RPBE predicts that LaRu6Si4Y [P6/mmm] (remark: doubtful: it includes the strain energy of another functional's geometry) has a ΔH_mix relative to YRu3Si2 (P6/mmm) and LaRu3Si2 (P6/mmm) of 5.307 meV/atom.